Simulation summary

Crystal; Symmetry; Case; Functional; Remark; Peak emission energy Eem for electron capture at charge +1 (if radiative) [eV]
Si2CN4; Aea2; interstitial Ni atom; r2SCAN with HSE06 band edges; "a lower state may be missing; such peaks were too low in GaN"; 1.20